Simulation summary

ordered Si₀.₂₅Ge₀.₇₅O₂ (space group C2, #5) | r²SCAN (remark: doubtful: it includes the strain energy of another functional's geometry) | energy of mixing ΔE_mix (reference states: SiO₂ and GeO₂, both in space group P41212) 7.045 meV atom⁻¹